An O atom (bonded to C, and to Zn of the surface) of intact adsorbed HCOOH on pristine surface of amorphous InGaZnO4 (surface coverage 0.86 nm⁻²) was studied in PBEsol ΔSCF on r2SCAN+rVV10 geometries (remark: not checked against measurements; one small patch, and a learned potential made the glass; at best metastable, as a reacted form is lower; less sure, as electrons probably drifted into a level that the hole pulls down), where its ΔE_B(O 1s) relative to C-bonded O in HCOOH gas equals -0.07 eV.
An O atom (in C5MoO5; bonded to C and Mo; one of 2 alike) of reacted Mo(CO)6 (split into C5MoO5 (on Ir and O) and CO (on Ir)) on Ir(111)-(2×2)-O (θ = 1/4, fcc sites) (surface coverage 0.98 nm⁻²) was studied in RPBE ΔSCF on r2SCAN+rVV10 geometries (remark: not checked against measurements; other products may be lower), where its core-level shift (CLS) of O 1s, after addition of the surface's pre-adsorption work function, with respect to O bound to C in the free hexacarbonylmolybdenum(0) molecule equals -3.15 eV.
An O atom (in C4H12NOSi; bonded to C and Si; accepting an H bond from O) of the adsorbed product of the step O-SiMe2(NMe2)* + N2O → O-SiMe(NMe2)(OMe)* + N2 (earlier: SiMe2(NMe2)2 binds at O-H and loses NMe2 as HNMe2) on (101) surface of α-cristobalite SiO2 with a single-silanol density of 4.9 nm⁻² (surface coverage 0.61 nm⁻²) was studied in r2SCAN ΔSCF on r2SCAN+rVV10 geometries (remark: not checked against measurements; the product may have lower forms), where its ΔE_B(O 1s) relative to N-bonded O in N2O gas equals -3.44 eV, its initial-state part of BE(O 1s) − BE(1s of N-bonded O in N2O gas) equals -1.77 eV and its final-state effect on the O 1s core-electron binding energy shift from O bonded to N in gaseous N2O equals -1.67 eV.